First-principles data

PBE0-D3(BJ)/SMD//B3LYP-D4 with 12 explicit outer waters predicts that the acid dissociation [Fe(C$_2$H$_6$O$_7$P$_2$)(H$_2$O)$_4$] ⇌ [Fe(C$_2$H$_5$O$_7$P$_2$)(H$_2$O)$_4$]⁻ + H⁺ in water (ligand, in any protonation state: 1-hydroxyethane-1,1-diphosphonate) (remark: the same calculation in ωB97M-V/SMD missed its lab check; the method's mean absolute error on like measurements is 2.2 log units) has an acidity constant pK_a at 25 °C of 4.1.